{"compound": "HfO2", "space_group": "Pca21", "system": "Be on Hf's site", "method": "DD-RSH-CAM", "remark": "this charge state isn't settled", "d_min(Be–O), q = +2 [angstrom]": 1.61, "magnitude of the Be displacement from its lattice site for defect charge +2 [angstrom]": 0.95, "d_min(Be–O), q = +1 [angstrom]": 1.58, "magnitude of the Be displacement from its lattice site for defect charge +1 [angstrom]": 1.00, "d_min(Be–O), q = 0 [angstrom]": 1.61, "magnitude of the Be displacement from its lattice site for defect charge 0 [angstrom]": 0.82}
{"compound": "elementary step SiH2SiH2_ad → 2 SiH2_ad on Si-terminated NbSi2(10-12)", "method": "harmonic transition-state theory on rev-vdW-DF2", "remark": "this method missed its lab check on barriers; an adsorbate has partly split", "log10 of the forward rate coefficient in s⁻¹ at 200 °C": 9.1, "log10 of the forward rate coefficient in s⁻¹ at 300 °C": 9.7, "log10 of the forward rate coefficient in s⁻¹ at 400 °C": 10.1}
{"compound": "CNH adspecies on the Si-terminated (011) surface of IrSi (cell axes b < a < c)", "method": "rev-vdW-DF2", "remark": "this method missed its lab check", "formation energy relative to CH4(g), NH3(g) and H2(g) [eV]": 1.65}
{"compound": "binding of I⁻ to [AuI(H2O)] in water to give [AuI2]⁻ and H2O", "method": "PBE0-D3(BJ)/SMD//B3LYP-D4 with no outer waters", "remark": "the same calculation in ωB97M-V/SMD missed its lab check; the method's mean absolute error on like measurements is 8.8 log units", "log₁₀ K_bind (25 °C)": 15.5}
{"compound": "the gas-phase reaction In(OtBu)3 + H2S → In(OtBu)2(SH) + tBuOH", "method": "ωB97M(2)//PBE0-D3(BJ)", "remark": "not checked against measurements; the reactants first form a complex; the barrier from the reactants' complex may be much higher", "H_TS − ΣH(separated reactants) at 298 K, one step [kJ/mol]": -41.6}
{"compound": "monoclinic HfO2(001) slab supported on non-crystalline SiO2", "system": "mean line of the regular Si atoms inside the amorphous SiO2 in a stack", "method": "r2SCAN ΔSCF on HSE06 geometries", "remark": "one small model of the interface", "core-level Si 2p binding energy (from the valence band maximum of monoclinic HfO2, calibrated to one measured line) [eV]": 100.96}
{"compound": "HF-mediated Si–N bond scission in the SiCN model cluster Si(OH)3-NHSi(CH3)3 in water", "system": "associative pathway, 3 additional explicit waters, etchant concentration 1 mol/L", "method": "LC-ωPBE-D3(BJ)/SMD//B3LYP-D4", "remark": "this method missed its lab check; the change with temperature is unreliable; ωB97M-V's Si-N barriers are far below those from measured etch rates", "common logarithm of the transition-state theory (TST) rate per bond per second in 1 molar etchant at 80 °C": 7.3}
{"compound": "splitting of CH3CCH2* into CH3* + CH2C* on the mixed nitrogen/titanium-terminated TiN(100) surface", "method": "rev-vdW-DF2", "transition-state C–C bond length for the bond being broken [angstrom]": 2.13, "abs(ν_imag) at the TS, rigid slab [cm⁻¹]": 417, "transition-state net Bader charge of the adsorbate [e]": -0.58, "zero-point vibrational energy correction to the forward reaction barrier [eV]": -0.07}
{"compound": "β-Si3N4", "space_group": "P63/m", "system": "Au-on-Si substitution, N↑ − N↓ equivalent to 0 μB at q = -1 and 1 μB at q = -2, higher-lying local minimum at q = -1", "method": "hybrid DFT (HSE06)", "remark": "a lower electronic state was found; such barriers missed their lab check, and real ones can be far lower", "non-radiative hole-capture barrier by Marcus theory, starting from charge state -2 [eV]": 0.84}
{"compound": "gas-phase dissociation TiCp2Cl → TiCp2 + Cl", "method": "PBE0-D3(BJ)//ωB97X-D3(BJ)", "remark": "not checked against measurements", "bond dissociation energy at 0 K [eV]": 4.28}
{"compound": "amorphous 2:1:1 indium-gallium-zinc oxide", "system": "Ga atom (bonded to 4 O at 1.81 to 1.91 Å), pristine structure from quench run 2", "method": "r2SCAN with semicore states", "remark": "such values missed their lab check; a learned potential made the glass", "⁷¹Ga NMR quadrupolar coupling parameter C_Q [MHz]": -25.0}
{"compound": "P at the Σ3 (112)[1-10] symmetric tilt grain boundary of bcc Mo", "system": "1 solute atom per 0.73 nm²", "method": "DFT (r2SCAN)", "remark": "only its sign was checked against measurements", "Rice-Wang change in work of separation per solute atom, solute at its most stable site on either fracture surface (negative if embrittling) [eV]": -2.18, "change in work of separation per unit area (solute at its most stable site on either fracture surface) [J m-2]": -0.48}
{"compound": "interstitial C at the coincidence interface of B20 CoSi(001) with bcc Ta(110)", "system": "one solute per 1.15 nm² of interface, lattice-matched at 6:15 surface cells with a 1° twist, mismatch strain of 2.7% and -3.2% taken up by Ta", "method": "DFT (r2SCAN)", "remark": "this method missed its lab check; an idealized interface, with no sites tried inside the Ta; the host has moments that may be an artifact; the interface was relaxed in a higher electronic state; the conductor would break within itself first", "Rice-Wang change in work of separation per solute atom, solute on the CoSi fracture surface (negative if embrittling) [eV]": 2.40, "solute effect on work of separation, ΔW_sep per unit area, solute on the CoSi cleavage surface [J m-2]": 0.33}
{"compound": "rutile cell of 8 TiO2 formula units in which 1 Be and 1 W occupy Ti sites", "system": "minimum-energy configuration among those examined, symmetry P1, at zero applied stress", "method": "DFT-PBEsol", "remark": "not checked against measurements; the rutile cell is partly reconstructed", "theoretical band gap [eV]": 2.26}
{"compound": "gaseous AlHI", "system": "name: hydridoiodoaluminium", "method": "binary-encounter-Bethe (BEB) theory on Hartree-Fock orbitals with an ωB97M-V threshold", "remark": "not checked against measurements", "50 eV total electron ionisation (EI) cross-section [Å²]": 9.49, "70 eV total electron ionisation (EI) cross-section [Å²]": 9.13, "100 eV total electron ionisation (EI) cross-section [Å²]": 8.18, "200 eV total electron ionisation (EI) cross-section [Å²]": 5.78, "500 eV total electron ionisation (EI) cross-section [Å²]": 3.11, "1000 eV total electron ionisation (EI) cross-section [Å²]": 1.82}
{"compound": "As2Se3", "space_group": "C2/m", "system": "C at an interstitial site, Δμ_i = 0 for all elements, relative to the elemental phases", "method": "r2SCAN+rVV10 with HSE06 band edges", "remark": "a lower state may be missing; not checked against measurements", "formation energy with the Fermi level at midgap [eV]": 3.09, "lowest-formation-energy charge state at midgap [e]": -2}
{"compound": "one Mo adatom on strained Cu(110) (ε_xx = ε_yy = +3%)", "method": "transition-state theory on PBEsol with r2SCAN+rVV10's prefactor", "remark": "not checked against measurements; the adatom is metastable, as it's lower once it enters or rearranges the surface", "hop frequency per pathway in the easiest direction at 25 °C [s⁻¹]": 1.5e+09, "hop frequency per pathway in the easiest direction at 100 °C [s⁻¹]": 6e+09, "hop frequency per pathway in the easiest direction at 250 °C [s⁻¹]": 2.9e+10, "hop frequency per pathway in the easiest direction at 400 °C [s⁻¹]": 7e+10}
{"compound": "Be + V system (two neutral atoms in free space)", "system": "lowest electronic state found, relative to the separated-atom limit", "method": "scalar-relativistic r2SCAN", "remark": "not checked against measurements; r2SCAN's free V atom has a configuration that isn't the lowest in CCSD(T)", "two-body interaction energy at 0.6 Å separation [eV]": 144.5, "two-body interaction energy at 0.7 Å separation [eV]": 86.41, "two-body interaction energy at 0.8 Å separation [eV]": 51.05, "two-body interaction energy at 0.9 Å separation [eV]": 30.33, "two-body interaction energy at 1 Å separation [eV]": 18.55, "two-body interaction energy at 1.1 Å separation [eV]": 11.96}
{"compound": "the gas-phase reaction Sc(dmap)3 + H2O → Sc(OH)(dmap)2 + Hdmap", "system": "dmap: 1-dimethylamino-2-propoxo", "method": "transition-state theory on ωB97M-V//PBE0-D3(BJ)", "remark": "not checked against measurements; the saddle lies below the separated products; the reactants first form a complex; the barrier from the reactants' complex may be much higher", "log10(k′/s⁻¹), with k′ the pseudo-first-order rate constant at 100 Pa co-reactant and 200 °C": 3.6, "log10(k′/s⁻¹), with k′ the pseudo-first-order rate constant at 100 Pa co-reactant and 300 °C": 3.3, "log10(k′/s⁻¹), with k′ the pseudo-first-order rate constant at 100 Pa co-reactant and 400 °C": 3.0}
{"compound": "Si(100)-(2×1), with one H on each dimer atom", "system": "reaction Si-H* + AlEt3 → Si-AlEt2* + C2H6 (ligand exchange on a hydrogen-ended surface), 1.18 nm² cell", "method": "transition-state theory on rev-vdW-DF2//r2SCAN+rVV10", "remark": "not checked against measurements", "log10(k/s⁻¹) from the adsorbed state at 100 °C": 2.0, "log10(k/s⁻¹) from the adsorbed state at 200 °C": 4.2, "log10(k/s⁻¹) from the adsorbed state at 300 °C": 5.7, "log10(k/s⁻¹) from the adsorbed state at 400 °C": 6.7}
{"compound": "AlAs", "space_group": "F-43m", "system": "30° Shockley partial dislocation, Burgers vector 1/6⟨112⟩, line along ⟨110⟩, glide plane (111), core structure: glide set, with its core atoms paired along the line, dipole array with cores 19 Å apart", "method": "DFT (r2SCAN)", "remark": "not checked against measurements", "dislocation core energy per unit length (core radius r_c = b), average of the Al and As cores [eV/Å]": 0.184, "total energy per unit length of dislocation line, E_core + E_el + E_SF, Al/As core average [eV/Å]": 0.419, "pre-logarithmic factor of the dislocation elastic energy [eV/Å]": 0.124, "mean dislocation formation volume per unit length for the Al and As cores [Å³/Å]": 1.3}
{"compound": "Si(nPr)Cl3 adsorbed on amorphous Si2N2O with 1.7 NH2, 3.4 OH and 3.4 NH per nm²", "system": "coverage 0.85 per nm², intact", "method": "r2SCAN+rVV10", "remark": "not checked against measurements; one small patch, and a learned potential made the glass; the surface is metastable, as it has a lower form", "adsorption energy (negative if bound) [eV]": -0.65}
{"compound": "free-standing (110) slab of polar orthorhombic (Pca21) ZrO2 with 7 cation layers", "system": "polar axis [001], no adsorbates", "method": "r2SCAN+rVV10", "remark": "not checked against measurements; the k-mesh can miss a band edge", "IP (surface with the higher vacuum level) [eV]": 5.54, "ionisation energy on the lower-vacuum-level side [eV]": 5.39, "E_EA on the high-vacuum-level side of the film [eV]": 1.98, "E_EA on the low-vacuum-level side of the slab [eV]": 1.84, "theoretical band gap (counting any surface states) [eV]": 3.55}
{"compound": "cubic Y2O3", "space_group": "Ia-3", "system": "Li-on-Y substitution, Wyckoff 8a site, 6-fold coordinated by O, mean neighbour distance 2.28 Å", "method": "hybrid DFT (HSE06)", "remark": "this charge state isn't settled", "d_min(Li–O), q = +3 [angstrom]": 1.93, "magnitude of the Li displacement from its lattice site for defect charge +3 [angstrom]": 0.82, "d_min(Li–O), q = +2 [angstrom]": 1.98, "magnitude of the Li displacement from its lattice site for defect charge +2 [angstrom]": 0.78, "d_min(Li–O), q = +1 [angstrom]": 1.95, "magnitude of the Li displacement from its lattice site for defect charge +1 [angstrom]": 0.70}
{"compound": "ligand exchange reaction [Zn(H2O)6]²⁺ + CH4N2O → [Zn(CH4N2O)(H2O)5]²⁺ + H2O in water", "system": "ligand, in any protonation state: urea", "method": "ωB97M-V/C-PCM//B3LYP-D4 with no outer waters", "remark": "the same calculation in ωB97M-V/SMD missed its lab check", "log₁₀ K_bind (25 °C)": 1.3}
{"compound": "gaseous n-C3F7I", "system": "name: heptafluoro-1-iodopropane", "method": "B2GP-PLYP-D3(BJ)//ωB97X-D3(BJ)", "remark": "not checked against measurements", "electron affinity at the fixed neutral geometry [eV]": 0.12, "adiabatic electron affinity (EA_a) [eV]": 1.48}
{"compound": "Xe + Tl system (two neutral atoms in free space)", "system": "lowest electronic state found, classical scattering, repulsive part of the potential, Tl projectile on a stationary Xe target, lab-frame energy", "method": "scalar-relativistic r2SCAN", "remark": "not checked against measurements", "nuclear stopping cross-section S_n(E) at E = 256 eV [eV Å²]": 768, "nuclear stopping cross-section S_n(E) at E = 767 eV [eV Å²]": 1480, "nuclear stopping cross-section S_n(E) at E = 2557 eV [eV Å²]": 2870, "nuclear stopping cross-section S_n(E) at E = 7670 eV [eV Å²]": 4790}
{"compound": "InGaZnO4 with an amorphous structure", "system": "O atom (bonded to 3 In and 1 Zn; 3.15 Å from the defect) at interstitial H (charge -1; as a hydroxyl; nearest metals Ga at 2.4 Å, In at 2.5 Å, In at 2.7 Å, In at 2.9 Å and In at 3.1 Å)", "method": "DFT (r2SCAN)", "remark": "such values missed their lab check; a learned potential made the glass; metals trap two of the electrons, and in HSE06 such forms are almost never as stable as charge +1; includes a lasting rearrangement of the glass", "C_Q(¹⁷O) [MHz]": -1.59, "asymmetry parameter of the nuclear quadrupole interaction": 0.55}
{"compound": "amorphous indium gallium oxide (In:Ga = 1:5 in atomic ratio) with interstitial fluorine", "system": "site occupied as fluoride at defect charge -1, F bound 1.95 Å from Ga and 2.30 Å from In, electron chemical potential at the CBM, ½F2 reference state", "method": "DD-PBE0", "remark": "a learned potential made the glass; not checked against measurements; one site in one model", "E_form, charge state -1 [eV]": -3.95}
{"compound": "MoOCl3* → MoOCl2* + Cl* on the Si-terminated tetragonal MoSi2(112) surface", "method": "harmonic transition-state theory on optB88-vdW//rev-vdW-DF2", "remark": "the same calculation in rev-vdW-DF2 missed its lab check on barriers; it probably has a faster way to split", "log10 of the forward rate coefficient in s⁻¹ at 200 °C": 12.4, "log10 of the forward rate coefficient in s⁻¹ at 300 °C": 12.4, "log10 of the forward rate coefficient in s⁻¹ at 400 °C": 12.4, "lg(k_rev/s⁻¹) at 300 °C, site-normalised, unit coverages": 3.9, "log₁₀ of the surface reaction probability per collision from the gas phase at 300 °C": 0.0}
{"compound": "BN", "space_group": "F-43m", "system": "vacancy on N's site, charge +1, no free-carrier scattering, 1e20 defects/cm³, 300 K, relaxation-time approximation", "method": "PBEsol (partly with r2SCAN force constants) + T-matrix and Boltzmann transport", "remark": "the same calculation in r2SCAN missed its lab check on dopants that give free carriers; the defect's scattering is probably a little low; from a small supercell, whose images affect the defect strongly; a lower structure may have been missed; this charge state may not be the stable one", "frequency up to which the spectral thermal conductivity integrates to 50% of κ_lat [THz]": 6.4, "mean free path below which phonons carry 50% of the heat [nm]": 530}
{"compound": "V_O in a-In-Ga-Zn-O (In:Ga:Zn = 3:1:1)", "method": "DD-PBE0", "remark": "a learned potential made the glass; not checked against measurements; some of its traps are shallow in r2SCAN, and may ionise in a larger cell", "standard deviation over samples of the +2/0 transition level, between each charge's most stable site [eV]": 0.23}